Computed values

GaN, Ru_Ga, charge 0, spin 1/2, about Cs symmetry, nucleus: Ga with 4 N at 1.93 to 1.96 Å, 6.39 Å from the atom with the most spin, mean of 2 alike by DD-PBE0 on HSE06 geometries (remark: the isotropic part lacks core polarization) => isotropic hf interaction constant a of ⁶⁹Ga 12.3 MHz, ⁶⁹Ga anisotropic hyperfine parameter b (A∥ = a + 2b) 0.54 MHz
GaAs, Mn_Ga, charge 0, spin 2, about C3v symmetry, nucleus: Ga with 4 As at 2.45 to 2.46 Å, 4.0 Å from the atom with the most spin, mean of 3 alike by r2SCAN on HSE06 geometries (remark: the isotropic part lacks core polarization; in a test radical the isotropic part was over 25% off the all-electron value) => isotropic hf interaction constant a of ⁶⁹Ga 16.8 MHz, ⁶⁹Ga anisotropic hyperfine parameter b (A∥ = a + 2b) -0.11 MHz
beta-Ga2O3, Hf_Ga–Zn_Ga pair, charge +1, spin 1/2, on the Ga site with 4 O at a mean 1.84 Å and the Ga site with 6 O at a mean 2.00 Å, about C1 symmetry, nucleus: Ga with 6 O at 1.92 to 2.06 Å, 2.02 Å from the atom with the most spin by PBEsol on HSE06 geometries (remark: the isotropic part lacks core polarization) => isotropic hf interaction constant a of ⁶⁹Ga -43.0 MHz, ⁶⁹Ga anisotropic hyperfine parameter b (A∥ = a + 2b) -0.15 MHz
GaP, O_P–H_i pair, charge +1, spin 1/2, about Cs symmetry, nucleus: Ga with 4 P at 2.35 to 2.36 Å, 3.73 Å from the atom with the most spin, mean of 2 alike by DD-PBE0 on HSE06 geometries (remark: this charge is never the stable one; the isotropic part lacks core polarization) => isotropic hf interaction constant a of ⁶⁹Ga 70.9 MHz, ⁶⁹Ga anisotropic hyperfine parameter b (A∥ = a + 2b) 4.92 MHz
InGaZnO4 (space group P2/m), Zn on Ga's site next to a vacancy of O, Ga and Zn ordered in rows, charge 0, spin 1/2, on the O site with 2 Ga and 2 Zn at a mean 1.99 Å, about Cs symmetry, nucleus: Ga with 5 O at 1.86 to 2.17 Å, 3.35 Å from the atom with the most spin, mean of 2 alike by HSE06 (remark: this charge is never the stable one; the isotropic part lacks core polarization) => isotropic hf interaction constant a of ⁶⁹Ga 30.0 MHz, ⁶⁹Ga anisotropic hyperfine parameter b (A∥ = a + 2b) 0.82 MHz
HfZrO4 (space group Pc, monoclinic), Ga_Hf–v_O pair, polar orthorhombic phase, Hf and Zr in alternate (001) planes, charge 0, spin 1/2, on the O site with 2 Hf and 1 Zr at a mean 2.11 Å, about C1 symmetry, nucleus: Ga with 5 O at 1.99 to 2.27 Å, part of the defect and with the most spin by r2SCAN on HSE06 geometries (remark: this charge is never the stable one; the isotropic part lacks core polarization; in a test radical the isotropic part was over 25% off the all-electron value) => isotropic hf interaction constant a of ⁶⁹Ga 3387 MHz, ⁶⁹Ga anisotropic hyperfine parameter b (A∥ = a + 2b) 48.6 MHz